formula & symmetry & theory & remark & result \\
\hline
cesium vanadium fluoride CsVF$_3$ & R-3m & HSE & - & largest atomic moment 2.27 μB; magnetisation 0.00 T; lead of parallel spins over the best other order -71 meV per magnetic atom \\
Gd2Ag2Zn & P4/mbm & r²SCAN & - & largest atomic moment 7.31 μB; magnetisation 1.61 T; size of the spin polarisation at Fermi level 23 %; lead of parallel spins over the best other order 40 meV per magnetic atom \\
cesium europium aluminum telluride Cs$_3$EuAlTe$_4$ & C2 & GGA-PBE & - & largest atomic moment 6.86 μB; magnetisation 0.17 T; lead of parallel spins over the best other order 0.0 meV per magnetic atom \\
lanthanum iron nickel germanide LaFeNiGe$_2$ & I-4m2 & r²SCAN & - & largest atomic moment 2.68 μB; magnetisation 0.00 T; size of the spin polarisation at Fermi level 0.0 %; lead of parallel spins over the best other order -30 meV per magnetic atom \\
chromium tin oxide Cr$_3$SnO$_6$ & R-3 & r2SCAN+U & - & largest atomic moment 2.42 μB; magnetisation 0.00 T; lead of parallel spins over the best other order -52 meV per magnetic atom \\
vanadium chloride VCl$_4$ & P2/c & r2SCAN+rVV10 & the magnetic order is undecided & largest atomic moment 0.93 μB; magnetisation 0.10 T; lead of parallel spins over the best other order 1 meV per magnetic atom \\
PtBr2 & R-3m & r2SCAN+rVV10 & - & largest atomic moment 1.13 μB; magnetisation 0.00 T; lead of parallel spins over the best other order -31.1 meV per magnetic atom \\
USi$_2$B$_2$ & I4/mmm & r²SCAN & - & largest atomic moment 2.21 μB; magnetisation 0.50 T; size of the spin polarisation at Fermi level 45 %; lead of parallel spins over the best other order 63 meV per magnetic atom \\
Mn$_2$O(AsO$_4$) & C2/c & r2SCAN+U & the magnetic order is undecided & largest atomic moment 4.20 μB; magnetisation 0.00 T; lead of parallel spins over the best other order -17 meV per magnetic atom \\
MnOsO4 & P21/c & r2SCAN+U & - & largest atomic moment 3.65 μB; magnetisation 0.56 T; size of the spin polarisation at Fermi level 38 %; lead of parallel spins over the best other order 30 meV per magnetic atom \\
NiTeO$_4$ & I4$_1$md & r2SCAN+U & - & largest atomic moment 1.68 μB; magnetisation 0.00 T; lead of parallel spins over the best other order -20.4 meV per magnetic atom \\
magnesium manganese molybdenum oxide MgMnMoO$_4$ & Imm2 & r²SCAN & - & largest atomic moment 3.95 μB; magnetisation 0.00 T; lead of parallel spins over the best other order -21.7 meV per magnetic atom \\